{"compound": "melt-quenched amorphous InGaZnO4 (quench rate 3 K/ps)", "system": "O atom (bonded to 1 In, 1 Ga and 2 Zn; to 2 In and 1 Zn without the defect; 2.60 Å from the defect) at interstitial H (charge -1; as a hydroxyl; nearest metals Ga at 2.4 Å, Ga at 2.5 Å, Zn at 2.5 Å, Ga at 2.6 Å and In at 2.7 Å)", "method": "DFT (r2SCAN)", "remark": "not checked against measurements; a learned potential made the glass; metals trap two of the electrons, and in HSE06 such forms are almost never as stable as charge +1; includes a lasting rearrangement of the glass; without the cell's charged background, about 0.2 eV higher per unit of positive charge; with the core hole its sign may differ", "initial-state O 1s binding-energy shift (relative to its element's mean in the defect-free film) [eV]": -0.49, "initial-state O 1s binding-energy shift (relative to the same atom without the defect) [eV]": -0.06}